| crystal | system | method | remark | result |
|---|---|---|---|---|
| inward diffusion of P at the Ru(10-10) surface | 1.4 P atoms/nm², from its most stable site on the surface to that 2.15 to 4.3 Å deep | BEEF-vdW + harmonic transition-state theory on rescaled rev-vdW-DF2 geometries and vibrations | not checked against measurements; the saddle leads to a state with a displaced host atom | common logarithm of the first-order rate constant (s⁻¹) at 200 °C -42.5; common logarithm of the first-order rate constant (s⁻¹) at 300 °C -32.9; common logarithm of the first-order rate constant (s⁻¹) at 400 °C -26.1 |
| in-diffusion of B at ferromagnetic Ni(111) | 2.1 B atoms/nm², from the lowest-energy site within 2.15 Å below the surface to the lowest-energy site at a depth of 2.15–4.3 Å | rev-vdW-DF2 + harmonic transition-state theory | not checked against measurements | common logarithm of the first-order rate constant (s⁻¹) at 200 °C -5.2; common logarithm of the first-order rate constant (s⁻¹) at 300 °C -2.0; common logarithm of the first-order rate constant (s⁻¹) at 400 °C 0.3 |
| Si40C44H60 model of a-SiC:H at 42 at% H | reaction Si-CH3 + HBr → Si-Br + CH4 of one molecule with one Si-CH3 bond, one representative site: d(Si–C) = 1.86 Å, attacked Si neighbors 4 C, leaving C neighbors 3 H + 1 Si, ∠Si–C–X = 107°, 113°, 114° from this bond | transition-state theory on r²SCAN+rVV10 | not checked against measurements; the glass is a bond-switching model; may be several orders of magnitude too high; the highest of 2 saddles; no tunnelling or back reaction | log10 of the reaction rate constant k in s⁻¹ at 25 °C, starting from the molecular precursor state beside the bond -15.5; log10(r/s⁻¹) for the per-bond rate r at 25 °C and an equilibrium gas pressure of 1 bar -25.3 |
| vitreous Hf2Si2O5N2 | reaction Si-N + H2 → Si-H + H-N of one molecule with one Si-N bond, one representative scissile bond of 1.69 Å making angles of 120° and 151° at N, first shells: 2 O and 2 N around the attacked Si, 3 Si around the leaving N | transition-state theory on r²SCAN+rVV10 | not checked against measurements; a learned potential made the glass; other bonds change too; the search is unsure in glasses with a metal; the attacked bond doesn't fully break; no tunnelling or back reaction | log10 of the reaction rate constant k in s⁻¹ at 400 °C, starting from the molecular precursor state beside the bond -10.7; log10(r/s⁻¹) for the per-bond rate r at 400 °C and an equilibrium gas pressure of 1 bar -13.9; log10 of the reaction rate constant k in s⁻¹ at 900 °C, starting from the molecular precursor state beside the bond -1.5; log10(r/s⁻¹) for the per-bond rate r at 900 °C and an equilibrium gas pressure of 1 bar -5.3 |